DFT results

With rev-vdW-DF2, we obtain for the reaction C2H4* → CH2CH* + H* on Si-terminated C49-TiSi2(021) (axes a < c < b) (remark: not checked against measurements) a reaction energy (each species adsorbed separately) of -0.06 eV.
Calculations on the reaction O-H* + butanal → O-(butanal·H)* on amorphous TiO2 with 4.1 OH per nm² (1.46 nm² cell) with ωB97M-V//r2SCAN+rVV10 (remark: not checked against measurements; one patch of a glass that a learned potential made) yield a reaction energy (from the separated reactants to the adsorbed products) of -0.98 eV.